Calculated properties

We ran ωB97M-V/SMD//B3LYP-D4 with no outer waters on the aqueous conversion of [As(H2PO4)2(OH)4]⁻ (octahedral, singlet, ligand bound by 2 phosphoryl O, protonated at phosphoryl O ×4) to [As(HPO4)(H2PO4)(OH)3]⁻ (trigonal bipyramidal, singlet, ligand bound by 2 phosphoryl O, protonated at phosphoryl O ×3) (balanced by liquid water; ligand, in any protonation state: phosphate) (remark: not checked against measurements) and found that its standard Gibbs energy change at 25 °C is 15.6 kJ/mol.
When the aqueous conversion of [Ti(C2O4)2(H2O)3] (pentagonal bipyramidal, singlet, ligand bound by 4 carboxyl O) to [Ti(C2O4)2(H2O)2] (octahedral, singlet, ligand bound by 4 carboxyl O) (balanced by liquid water; ligand, in any protonation state: oxalate) is calculated with LC-ωPBE-D3(BJ)/SMD//B3LYP-D4 with no outer waters (remark: not checked against measurements), the standard Gibbs energy change at 25 °C is -14.1 kJ/mol.
We ran ωB97M-V/SMD//B3LYP-D4 with 12 explicit outer waters and a learned potential's vibrations on the aqueous conversion of [Bi(C3H4N2)2(H2O)6]³⁺ (square antiprismatic, singlet, ligand bound by 2 ring N, protonated at ring N ×2) to [Bi(C3H4N2)2(H2O)5]³⁺ (capped trigonal prismatic, singlet, ligand bound by 2 ring N, protonated at ring N ×2) (balanced by liquid water; ligand, in any protonation state: imidazole) (remark: not checked against measurements; unsure by about 10 kJ/mol) and found that its standard Gibbs energy change at 25 °C is 18.0 kJ/mol.
We ran r2SCAN-D4/SMD//B3LYP-D4 with no outer waters on the aqueous conversion of [Mn(C2H3O2)(OH)(H2O)4] (distorted octahedral, sextet, ligand bound by 1 carboxyl O) to [Mn(C2H3O2)(OH)(H2O)2] (trigonal bipyramidal, sextet, ligand bound by 2 carboxyl O) (balanced by liquid water; ligand, in any protonation state: acetate) (remark: not checked against measurements) and found that its standard Gibbs energy change at 25 °C is -3.7 kJ/mol.
We ran r2SCAN-D4/SMD//B3LYP-D4 with no outer waters on the aqueous conversion of [Mn(HNO3)(OH)(H2O)4]²⁺ (octahedral, quintet, ligand bound by 1 O, protonated at O) to [Mn(NO3)(H2O)5]²⁺ (octahedral, quintet, ligand bound by 1 O) (balanced by liquid water; ligand, in any protonation state: nitrate) (remark: not checked against measurements) and found that its standard Gibbs energy change at 25 °C is -10.1 kJ/mol.
When the aqueous conversion of [Fe(C2H7O7P2)(H2O)5]⁺ (octahedral, quintet, ligand bound by 1 phosphoryl O, protonated at alcohol O and phosphoryl O ×3) to [Fe(C2H7O7P2)(H2O)4]⁺ (octahedral, quintet, ligand bound by 2 phosphoryl O, protonated at alcohol O and phosphoryl O ×3) (balanced by liquid water; ligand, in any protonation state: 1-hydroxyethane-1,1-diphosphonate) is calculated with LC-ωPBE-D3(BJ)/SMD//B3LYP-D4 with no outer waters (remark: not checked against measurements), the standard Gibbs energy change at 25 °C is -12.3 kJ/mol.
When the aqueous conversion of [As(C3H2O4)(OH)2]⁻ (seesaw, singlet, ligand bound by 2 carboxyl O) to [As(C3H2O4)(OH)2]⁻ (trigonal pyramidal, singlet, ligand bound by 1 carboxyl O) (ligand, in any protonation state: malonate) is calculated with PBE0-D3(BJ)/SMD//B3LYP-D4 with no outer waters (remark: not checked against measurements), the standard Gibbs energy change at 25 °C is 5.2 kJ/mol.
We ran PBE0-D3(BJ)/SMD//B3LYP-D4 with no outer waters on the aqueous conversion of [Fe(C2H4NO2)3] (distorted octahedral, sextet, ligand bound by 3 amine N and 3 carboxyl O) to [Fe(C2H4NO2)2(C2H5NO2)(OH)] (octahedral, sextet, ligand bound by 2 amine N and 3 carboxyl O, protonated at amine N) (balanced by liquid water; ligand, in any protonation state: glycinate) (remark: not checked against measurements) and found that its standard Gibbs energy change at 25 °C is 23.2 kJ/mol.
We ran ωB97M-V/SMD//B3LYP-D4 with no outer waters on the aqueous conversion of [Hg(NO3)(OH)(H2O)2] (distorted seesaw, singlet, ligand bound by 1 O) to [Hg(NO3)(OH)(H2O)] (T-shaped, singlet, ligand bound by 1 O) (balanced by liquid water; ligand, in any protonation state: nitrate) (remark: not checked against measurements) and found that its standard Gibbs energy change at 25 °C is -4.0 kJ/mol.
We ran ωB97M-V/SMD//B3LYP-D4 with no outer waters on the aqueous conversion of [RuO2(C4H4O6)(H2O)] (trigonal bipyramidal, triplet, ligand bound by 1 alcohol O and 1 carboxyl O, protonated at alcohol O and carboxyl O) to [RuO2(C4H4O6)(H2O)2] (octahedral, triplet, ligand bound by 1 alcohol O and 1 carboxyl O, protonated at alcohol O and carboxyl O) (balanced by liquid water; ligand, in any protonation state: L-tartrate) (remark: not checked against measurements) and found that its standard Gibbs energy change at 25 °C is 17.8 kJ/mol.
When the aqueous conversion of [Sn(C2H3N3)2(H2O)3]²⁺ (roughly square pyramidal, singlet, ligand bound by 2 ring N, protonated at ring N ×2) to [Sn(C2H3N3)2(H2O)]²⁺ (trigonal pyramidal, singlet, ligand bound by 2 ring N, protonated at ring N ×2) (balanced by liquid water; ligand, in any protonation state: 1,2,4-triazole) is calculated with ωB97M-V/SMD//B3LYP-D4 with no outer waters (remark: not checked against measurements), the standard Gibbs energy change at 25 °C is -1.9 kJ/mol.
We ran r2SCAN-D4/SMD//B3LYP-D4 with no outer waters on the aqueous conversion of [Mn(NO3)2(H2O)4] (pentagonal bipyramidal, sextet, ligand bound by 3 O) to [Mn(NO3)2(H2O)3] (pentagonal bipyramidal, sextet, ligand bound by 4 O) (balanced by liquid water; ligand, in any protonation state: nitrate) (remark: not checked against measurements) and found that its standard Gibbs energy change at 25 °C is -2.6 kJ/mol.
When the aqueous conversion of [Ti(C2H4NO2)(OH)(H2O)3]²⁺ (distorted octahedral, singlet, ligand bound by 1 O on N and 1 carbonyl O, protonated at amide N) to [Ti(C2H4NO2)(OH)(H2O)4]²⁺ (pentagonal bipyramidal, singlet, ligand bound by 1 O on N and 1 carbonyl O, protonated at amide N) (balanced by liquid water; ligand, in any protonation state: acetohydroxamate) is calculated with ωB97M-V/SMD//B3LYP-D4 with no outer waters (remark: not checked against measurements), the standard Gibbs energy change at 25 °C is 6.7 kJ/mol.
We ran ωB97M-V/SMD//B3LYP-D4 with 12 explicit outer waters and a learned potential's vibrations on the aqueous conversion of [Zr(C6H4NO2)(OH)(H2O)5]²⁺ (square antiprismatic, singlet, ligand bound by 1 carboxyl O and 1 ring N) to [Zr(C6H4NO2)(OH)(H2O)4]²⁺ (capped trigonal prismatic, singlet, ligand bound by 1 carboxyl O and 1 ring N) (balanced by liquid water; ligand, in any protonation state: picolinate) (remark: not checked against measurements; unsure by about 10 kJ/mol) and found that its standard Gibbs energy change at 25 °C is 12.0 kJ/mol.
When the aqueous conversion of [Co(C2H5O7P2)(H2O)3] (octahedral, quintet, ligand bound by 1 alcohol O and 2 phosphoryl O, protonated at phosphoryl O ×2) to [Co(C2H5O7P2)(H2O)3] (octahedral, singlet, ligand bound by 1 alcohol O and 2 phosphoryl O, protonated at phosphoryl O ×2) (ligand, in any protonation state: 1-hydroxyethane-1,1-diphosphonate) is calculated with r2SCAN-D4/SMD//B3LYP-D4 with no outer waters (remark: not checked against measurements; a ligand is largely a radical, so the oxidation state is only formal), the standard Gibbs energy change at 25 °C is -15.1 kJ/mol.
We ran LC-ωPBE-D3(BJ)/SMD//B3LYP-D4 with no outer waters on the aqueous conversion of [Co(C5H7O2)2(H2O)2] (octahedral, quartet, ligand bound by 4 carbonyl O) to [Co(C5H7O2)2] (tetrahedral, quartet, ligand bound by 4 carbonyl O) (balanced by liquid water; ligand, in any protonation state: acetylacetonate) (remark: not checked against measurements) and found that its standard Gibbs energy change at 25 °C is -0.6 kJ/mol.